{"compound": "BeF5Lu", "space_group": "Pnma", "method": "a learned potential, harmonic, on a structure that the potential relaxed and DFT didn't", "lowest zone-center optical phonon frequency (MLIP, imaginary shown as negative) [cm^-1]": 45, "MLIP highest zone-center phonon frequency without the non-analytical correction [cm^-1]": 965, "minimum phonon frequency over cell-doubling q-points with a machine-learned interatomic potential (negative values denote imaginary frequencies) [cm^-1]": 26, "wavenumber of the largest imaginary mode from a machine-learned force field (written as negative, 0 if absent) [cm^-1]": 0, "highest phonon frequency from a machine-learned interatomic potential [cm^-1]": 974, "average vibrational frequency calculated with a machine-learned force field [cm^-1]": 350}
{"compound": "NO7SbTe", "space_group": "C2", "method": "PET-MAD, harmonic (on a structure that the potential relaxed and DFT didn't)", "lowest zone-center optical phonon frequency (MLIP, imaginary shown as negative) [cm^-1]": -179, "MLIP highest zone-center phonon frequency without the non-analytical correction [cm^-1]": 2248, "minimum phonon frequency over cell-doubling q-points with a machine-learned interatomic potential (negative values denote imaginary frequencies) [cm^-1]": -176, "wavenumber of the largest imaginary mode from a machine-learned force field (written as negative, 0 if absent) [cm^-1]": -179, "highest phonon frequency from a machine-learned interatomic potential [cm^-1]": 2258}